{"compound": "SnInAg", "space_group": "C2/m", "system": "+2% [001] uniaxial strain, lateral dimensions fixed", "method": "DFT (r2SCAN)", "density of states within about 0.2 eV of the Fermi level [states/eV per atom]": 0.446}